First-principles data

* WF3 [C2/m], +2.4% (001) biaxial strain, out-of-plane dimension fixed: r2SCAN+rVV10 E_strained − E_unstrained 14.79 meV/atom, average in-plane stress (tensile positive) 7.975 GPa